First-principles data

1. a-HfO₂ slab with 6.7 surface OH per nm², HfI4 adsorbed on a full inhibitor layer of (dimethylamino)trimethylsilane (bound by SiMe3(NMe2) + H* → SiC3H9* + C2H7N; 2.5 per nm²), less one molecule per cell,, A = 1.19 nm² per cell: transition-state theory on HSE06-D3(BJ)//r²SCAN+rVV10 (remark: not checked against measurements; it binds more strongly between the inhibitors; one patch of a glass that a learned potential made; with estimated vibrations) log10 of the rate constant for non-dissociative desorption in s⁻¹ at 150 °C -5.5, log10 of the rate constant for non-dissociative desorption in s⁻¹ at 250 °C -0.9, log10 of the rate constant for non-dissociative desorption in s⁻¹ at 350 °C 2.2
2. bare TiN(100), reaction GaMe3 → GaMe2* + Me* (GaMe3 = trimethylgallium) at a full inhibitor layer of aniline (bound by aniline → C6H6N* + ½ H2; 4.5 per nm²), less one molecule per cell,, 1.78 nm² cell, gas at 10 Pa: transition-state theory on optB88-vdW//r²SCAN+rVV10 (remark: not checked against measurements; from a constrained structure, not a true saddle; with estimated vibrations) Arrhenius E_a of the reaction from the adsorbed state at 250 °C 0.63 eV, log10 of the rate constant from the adsorbed state in s⁻¹ at 250 °C 4.5, common logarithm of the rate coefficient for the reverse process (per second) at 250 °C 12.0, log10 of the one-way (forward) rate per site in s⁻¹ at 250 °C, with no reverse reaction 0.4